Calculated properties

When C6H3ClF5N (P-1, triclinic) is calculated with r²SCAN+rVV10, the formation energy per atom is -0.75 eV per atom.